Simulation summary

formula & symmetry & system & method & remark & result \\
\hline
clean TiO$_{2}$-terminated tetragonal SrTiO$_{3}$(001) surface after substitution of 5.0 O nm⁻² by 2 F each & - & simulation cell with a 1.21 nm² cross-section parallel to the surface & r2SCAN+rVV10 & a rebuilt layer, which a real surface needn't reach; from a provisional projection; the slab may be too thin & mean ICOHP of the intact back bonds to O before the modification (surface Sr bonded to 1 F of the added atoms) -0.57 eV; mean ICOHP of the intact back bonds to O after the modification (surface Sr bonded to 1 F of the added atoms) -0.54 eV \\
monoclinic HfO$_{2}$ & - & complex formed by a Mg-on-Hf substitution and a Ta-on-Hf substitution, charge 0, spin 1/2, about C1 symmetry, nucleus: O with 3 Hf at 2.03 to 2.15 Å, 2.81 Å from the atom with the most spin & r2SCAN on HSE06 geometries & this charge is never the stable one; in a test radical the isotropic part was over 25% off the all-electron value & isotropic ¹⁷O hyperfine coupling a -9.30 MHz; axial ¹⁷O hyperfine coupling b (A∥ = a + 2b) -8.76 MHz \\
the reaction Ta(CH3)3Cl2* → Ta(CH2)(CH3)2Cl2* + H* on Si-terminated TaSi2(10-12) precovered with 13.8 H per nm² & - & 1.53 nm² cell & optB88-vdW//rev-vdW-DF2 & the same calculation in rev-vdW-DF2 missed its lab check on clean surfaces' barriers; the surface itself rearranges; it binds differently on the clean surface & energy of the transition state less that on the clean surface, both relative to the gas 1.75 eV \\
bare Cu(111) & - & one impact of a neutral 25 eV Kr atom, incident along the normal, aimed at a point 0.1 Å from the highest Cu atom, on a line that passes 0.10 Å from Cu at the top and 1.36 Å from Cu 2.1 Å below the top, slab at 0 K, depths below the host's highest atom, negative above it & r2SCAN molecular dynamics & one trajectory, not a mean & distance from the projectile to its nearest atom (at 1.3 fs) 4.11 Å; distance from the projectile to its nearest atom (at 9.8 fs) 3.46 Å; distance from the projectile to its nearest atom (at 18.4 fs) 2.81 Å; distance from the projectile to its nearest atom (at 27.1 fs) 2.16 Å; distance from the projectile to its nearest atom (at 36.4 fs) 1.60 Å; distance from the projectile to its nearest atom (at 38.7 fs) 1.56 Å \\
ring adsorbate cyclo[CCCHCHCH] on θ-CuAl$_{2}$(101) (Al/Cu-terminated) & - & - & rev-vdW-DF2 & - & net Bader charge on the adsorbate -1.99 e; work function change on adsorption (one adsorbate per 1.41 nm²) -0.10 eV; highest harmonic wavenumber of the adsorbate 3117 cm-1 \\
clean Ge(001)-2×1 & - & neutral Te atom on Ge's site, 1.28 nm² cell & RPBE//r2SCAN+rVV10 & r2SCAN+rVV10 missed its lab check; includes a rearrangement of the surface; may include the trapping of the dopant's carrier; the dopant has lost some of that site's bonds & segregation energy from the ninth atomic layer to the fourth atomic layer (under a dimer row) (negative if favourable) -0.75 eV \\
α-Al$_{2}$O$_{3}$ & #167 & complex formed by a Ca-on-Al substitution and a Ga-on-Al substitution, charge 0, spin 1/2, about C1 symmetry, nucleus: O with 3 Al at 1.87 to 2.00 Å, with the most spin & r2SCAN on HSE06 geometries & - & quadrupole coupling eQVzz/h of ¹⁷O -7.88 MHz; net spin on the atom (in its Voronoi cell) 0.491 electrons \\
rutile MgF2 & P42/mnm & O on F's site & DFT-r2SCAN & - & Bader charge of the O atom (defect charge +3) 0.30 e \\
WN & Pm-3m & Be on N's site, rich limits set by the pure elements or spontaneous vacancies, ignoring other compounds & RPBE on r2SCAN geometries & not checked against measurements & solution energy (W-rich, Be from bulk Be) 1.03 eV; solution energy (N-rich, Be from bulk Be) 1.50 eV \\
amorphous indium gallium oxide with an atomic In:Ga ratio of 2:1 & - & O atom (bonded to 3 In and 1 Ga; 3.99 Å from the defect) at interstitial H (charge +1; as a hydroxyl; nearest metals In at 2.3 Å, In at 2.5 Å, In at 2.8 Å, In at 2.8 Å and In at 2.8 Å) & LAK on r2SCAN geometries & such values missed their lab check; a learned potential made the glass & quadrupole coupling C_Q of ¹⁷O -1.90 MHz \\
interstitial H in amorphous In-Al oxide (In:Al = 2:1) & - & mean over sites & HSE06 (relaxed in HSE06) & a learned potential made the glass; probably too shallow; leaves out levels buried in the valence band, so may be too shallow & filled Kohn-Sham level of H relative to the conduction band minimum (charge -1) -2.17 eV \\
InGaZnO4 & - & recoiling O atom, layered, Ga/Zn-ordered structure, axes b < a < c, bonded to 1 Ga and 3 In, 182-atom cell at 0 K, kicked about 3° off [-100], 28° from pointing at a bonded neighbour, on a line that passes 1.1 Å from the In atom 2.0 Å ahead, one trajectory after a recoil of 22.6 eV & RPBE on r2SCAN geometries & not checked against measurements; may be off, as a trajectory didn't conserve energy well; may depend on the k-points and the cell's size & potential energy over the perfect crystal's (at the trajectory's highest frame) 15.49 eV \\
Cl adatom on the Se side of free-standing monolayer Janus 2H-WSSe & - & - & r2SCAN+rVV10 & depends on the cell's size; such values missed their lab check & transition level above valence band (+1/0) -0.36 eV; transition level below conduction band (+1/0) 2.21 eV; transition level relative to the vacuum level (+1/0) -6.02 eV \\
IrAl & #221 & Ag diffusion by exchange with a vacancy, substitutional on the Ir site, paired with V_Ir & DFT-r2SCAN & not checked against measurements; the ideal crystal is unstable in this method & solute-vacancy binding energy (positive if they attract) -0.12 eV \\
HI adsorbed on Si-terminated Mo3Si(110) precovered with 5.9 I per nm² & - & 1.35 nm² cell & RPBE//rev-vdW-DF2 & the same calculation in rev-vdW-DF2 missed its lab check on clean surfaces & adsorption energy (negative if bound) 0.07 eV \\
rearranged configuration of clean monoclinic ZrO$_{2}$(001) after HCl adsorption at 2.8 molecules/nm² & - & simulation cell with a 1.07 nm² cross-section parallel to the surface & r2SCAN+rVV10 & a rebuilt layer, which a real surface needn't reach & shift of the vacuum level from the unmodified surface (against the potential deep in the slab) 0.03 eV \\
P-4m2 InAlP$_{2}$ doped with 1.4×10²¹ cm⁻³ Cd (12.5% of the Al sites) & - & ordered alloy supercell, periodic charge-neutral doping, pristine r2SCAN lattice constants, SOC not included & HSE06 on r2SCAN geometries & not checked against measurements; the band is ill-defined at some k-points & spectral weight kept by the unfolded band (at the Fermi surface) 67 %; share of the band on Cd (at the Fermi surface) 5.3 %; share of the band on the replaced atom before doping (at the Fermi surface) 0.7 % \\
amorphous gallium zinc oxide with an atomic Ga:Zn ratio of 2:1 & - & O atom (bonded to 3 Ga; 2.95 Å from the defect) at interstitial H (charge +1; as a hydroxyl; nearest metals Ga at 2.5 Å, Ga at 2.6 Å, Ga at 2.7 Å, Zn at 2.9 Å and Ga at 2.9 Å) & DFT-r2SCAN & such values missed their lab check; a learned potential made the glass; includes a lasting rearrangement of the glass & quadrupole coupling C_Q of ¹⁷O 6.03 MHz; field-gradient asymmetry η 0.43 \\
F_O in amorphous In-Ga-Zn-O (In:Ga:Zn = 5:1:3) & - & - & DFT-HSE06 & a learned potential made the glass; not checked against measurements; the sites that gave a value needn't be typical; some of the neutral vacancies are shallow in r2SCAN, and may ionise in a larger cell & standard deviation over sites of the Fermi level, counted upwards from the conduction band minimum, at which the ion takes two electrons and parts into a neutral O vacancy and a distant ion (charge +1) 0.27 eV \\
BN & F-43m & Fe on B's site, net spin 4 μB at charge +1 and 5 μB at charge 0, in a metastable form at charge +1 & HISS & a lower electronic state was found & mass-weighted displacement ΔQ between the charge states (+1/0) 0.52 amu^½ Å; largest displacement of an atom between the charge states (+1/0) 0.05 Å \\
SiF$_{4}$ adsorbate on a hydroxylated In$_{2}$O$_{3}$(111) surface (bixbyite structure) with a bridging OH coverage of 3.4 per nm² & - & intact molecule, surface coverage 0.56 nm^-2 & r2SCAN+rVV10 & - & deformation energy of the surface 0.73 eV; deformation energy of the adsorbate 3.44 eV; interaction energy of the deformed adsorbate and surface -5.86 eV; nonlocal dispersion term of the adsorption energy -0.30 eV; zero-point energy change on adsorption 0.02 eV; highest harmonic wavenumber of the adsorbate 943 cm-1 \\
8-formula-unit SrTiO$_{3}$ perovskite supercell with 6 Ca substituted for Sr and 6 Zr for Ti & - & single stress-free SQS, space group P1, pseudocubic axes a ≤ b ≤ c, single-domain response at 0 K and constant strain & DFT (LDA) & the same calculation in r2SCAN+rVV10 missed its lab check; the perovskite cell's tilts and polarity may come from its cation order; the cell is polar, so this may be a frozen ferroelectric's response; omits the quantum motion that keeps real SrTiO3 non-polar & mean static permittivity 49.7; static permittivity along a 73.3; static permittivity along b 44.2; static permittivity along c 31.4 \\
alpha-quartz GeO$_{2}$ & #152 & Sb hopping between interstitial positions, path: the lowest for long-range travel along one line, charge +3 & DFT-HSE06 & not checked against measurements & migration barrier 0.84 eV \\
H interstitial near the o-HfO$_{2}$(100)/a-SiO$_{2}$ interface & - & amorphous SiO$_{2}$ layer, 1.5 Å away from interface 2, bonded to 1 oxygen when the charge is +1, and to 1 hafnium and 1 silicon when it is -1 & DFT-HSE06 & one site in one model; the H stays a proton, with its electrons on the stack's own atoms; this method missed its lab check & isotropic Si-29 hyperfine coupling of the atom with the most spin (charge state 0) -1090.7 MHz \\